First-principles data

crystal; space group; case; theory; remark; result
diamond cubic Si; Fd-3m; Mo_Si defect, charge -1, spin 1/2, about D2d symmetry, nucleus: Mo with 4 Si at 2.41 Å, part of the defect and with the most spin; hybrid DFT (HSE06); -; "spin density integrated over the atom's Voronoi cell 1.011 electrons; s contribution to the site's PAW-sphere spin magnetisation 0.006 electrons; p-orbital spin population in the atom's PAW sphere -0.005 electrons; d-projected spin magnetization within the atom's PAW sphere 0.763 electrons"
ZnMe2 adsorbed on bare Ge(100), with buckled dimers (p(2×2)); -; coverage 0.78 × 10¹⁴ cm⁻², molecular state; RPBE-D3//r2SCAN+rVV10; "the same calculation in r2SCAN+rVV10 missed its lab check; at best metastable, as a reacted form is lower in r2SCAN+rVV10"; E_ads (negative for stable adsorption) -0.58 eV
fluorine-passivated α-Al2O3(0001) with 15.3 fluorine atoms per nm²; -; reaction Al* + 3 F* + 2 Hdmae(g) → Al vacancy + AlF(dmae)2(g) + 2 HF(g) (dmae = 2-dimethylaminoethoxide) at a top Al atom (originally bonded to 3 O and 3 F), 1.37 nm^2 surface supercell; r2SCAN+rVV10; this method missed its lab check on which materials etch; energy change of the overall reaction per etched atom 3.77 eV
reaction N(CH3)2* → CH3NCH2* + H* on Si-terminated ZrSi2(021) (axes c < a < b); -; -; r2SCAN+rVV10//rev-vdW-DF2; not checked against measurements; reaction energy for separately adsorbed reactants and products 0.22 eV
one Sr atom on a free-standing graphene membrane with a N-substituted one-ring nanopore (6 C atoms missing, 6 rim atoms replaced by N); -; relaxed adsorption geometry; r2SCAN+rVV10; this method missed its lab check; distance of the atom from the monolayer mid-plane 0.00 Å
amorphous 2:3:1 indium-gallium-zinc oxide; -; "In atom (neighbours O at 2.11, 2.23, 2.23, 2.26, 2.29 and 2.33 Å; nearest metal Zn at 3.18 Å; 4.82 Å from the defect) at an O vacancy (charge +1; the missing O was bonded to 2 In and 2 Ga; nearest metals Ga at 1.9 Å, In at 2.0 Å, In at 2.6 Å, Ga at 2.7 Å and Zn at 3.0 Å)"; LAK on r2SCAN geometries; "a learned potential made the glass; this form is never the stable one in HSE06"; "atomic s spin population ρs in the PAW sphere 0.001 electrons; p-orbital spin population in the atom's PAW sphere 0.000 electrons; d spin density integrated over the atom's PAW sphere 0.000 electrons"
V3B4; Immm; r2SCAN-relaxed structure, a < b < c; LAK + Boltzmann transport with a constant relaxation time; the same calculation in r2SCAN missed its lab check on Hall coefficients for a constant mean free path; "ordinary low-field Hall coefficient RH for B ∥ a at 295 K (negative for electrons) -3.69 ×10⁻¹⁰ m³/C; normal Hall coefficient at 295 K (low field along b, negative for n-type conduction) -0.888 ×10⁻¹⁰ m³/C; ordinary Hall coefficient R0 in the low-field limit (T = 295 K, H ∥ c, negative for electrons) -1.53 ×10⁻¹⁰ m³/C; direction-averaged initial slope dρ_H/dB of the ordinary Hall resistivity at 295 K (negative if electron-like) -2.04 ×10⁻¹⁰ m³/C"
one hydrogen atom at an oxygen vacancy site in a-InGaZnO4 (cooling rate of 3 K/ps); -; charge state -1, H bonded to In (1.79 Å) and Ga (1.95 Å), closest O 2.27 Å away from H; DFT (r2SCAN); "a learned potential made the glass; this method's wavenumbers just missed their lab check"; "highest H vibrational frequency in the harmonic approximation 1677 cm-1; QB(H) -0.47 e"
freestanding monolayer 2H-MoTe2 with N2 at the Te site; -; -; r2SCAN+rVV10; -; stable defect charge q (EF = midgap) 0.00 e
clean RuAl(110); -; "C atom (bonded to 3 H and N; one of 3 alike) of intact adsorbed NMe3, at a coverage of 1.00/nm²"; RPBE ΔSCF on r2SCAN+rVV10 geometries; its lab check passed, but had no case like this; C 1s binding energy (referenced to the Fermi level, calibrated to one measured line) 285.74 eV
the aqueous cleavage of the Si-N bond of Si(NH2)3-NHSi(CH3)3 (a cluster model of SiCN) by acid hydrolysis with H3O⁺; -; 3 further explicit waters, etchant at 1 mol/L, an alternative to the lowest path found, associative path; r2SCAN-D4/SMD//B3LYP-D4; "this method missed its lab check; the vibrations don't confirm a saddle; ωB97M-V's Si-N barriers are far below those from measured etch rates"; Gibbs free energy barrier at 25 °C (largest rise from the reactants or any preceding minimum) 22.7 kJ mol⁻¹
ZnS; F-43m; coherent twin boundary on (111), a rotation twin, under 3% compressive strain along the plane's normal, counting the work against that constant stress, repeated every 36 Å; TASK on r2SCAN geometries; "not checked against measurements; a shift away from the gap comes only from the repetition"; "computed band-gap shrinkage -0.018 eV; valence band edge shift with respect to the perfect crystal -0.006 eV; conduction-band-edge shift with respect to the defect-free crystal, ΔE_CBM 0.012 eV"
reactant complex of the gas-phase reaction Al(CH3CH(CH3)O)(CH3)2 + SiH(OSiH3)3 → Al(Si(OSiH3)3)(CH3CH(CH3)O)(CH3) + CH4; -; "singlet; second reactant: a molecular model of a hydride; surface modeled: silica"; ωB97M-V//ωB97X-D3(BJ); not checked against measurements; ΔH_298 with respect to the isolated reactants -96.0 kJ mol⁻¹
gas-phase reaction MoO2Br2 + Si(OH)(OSiH3)3 → MoO2(OH)Br + SiBr(OSiH3)3; -; "second reactant: a molecular model of a lone silanol; surface modeled: silica"; r2SCAN-D4//ωB97X-D3(BJ); not checked against measurements; enthalpy change of the reaction at 298 K 45.6 kJ mol⁻¹
hydrogen interstitial (H_i) in amorphous Ga-Zn oxide with Ga:Zn = 1:2; -; hydroxyl on Ga and Zn (O–metal distances 1.85 and 1.87 Å in that order), charge +1, closest O to H outside the hydroxyl at 1.78 Å; DFT (r2SCAN); "a learned potential made the glass; this method's wavenumbers just missed their lab check"; "O-H stretching vibration wavenumber without anharmonic correction 3280 cm-1; O-H bond length 0.987 Å; QB(H) 0.64 e"
the reaction Ru(PhEt)(chd)* → Ru(cyclo[CH2CHCHCHCHCH])(PhEt)* + H* on Ru(0001) precovered with 7.5 O per nm²; -; 1.59 nm² cell, PhEt: ethylbenzene, chd: 1,3-cyclohexadiene; RPBE//rev-vdW-DF2; "any barrier to entering the layer is left out; the top lies below the separated reactants or products"; apparent activation energy relative to the gas-phase reactant 0.70 eV